First-principles data

We ran HSEsol on TiMo3CN3 (Pm-3m) and found that its theoretical band gap is 0.0 eV.
When AuSr2O2Br (R-3m) is calculated with RS-DDH, the theoretical band gap is 4.7 eV.